Calculated properties

CH$_2$F$_2$ adsorbate on NH$_2$/NH-terminated β-Si$_3$N$_4$(0001) (6.0 NH$_2$ nm⁻², 6.0 NH nm⁻²), coverage 0.67 × 10¹⁴ cm⁻², molecular state
functional: r²SCAN+rVV10
minimum non-bonding separation of adsorbate H from surface N: 2.62 Å
largest change in C-F bond length on adsorption: 0.008 Å
largest change in C-H bond length on adsorption: -0.005 Å

CHF$_3$ adsorbed on NH$_2$/NH$_3$-terminated AlN(0001), 3 NH$_2$ and 1 NH$_3$ per 4 top Al atoms, coverage 1.00 × 10¹⁴ cm⁻², molecular state
functional: r²SCAN+rVV10
remark: the slab has an unscreened polarization field
minimum non-bonding separation of adsorbate H from surface N: 2.49 Å
largest change in C-F bond length on adsorption: 0.010 Å
largest change in C-H bond length on adsorption: 0.003 Å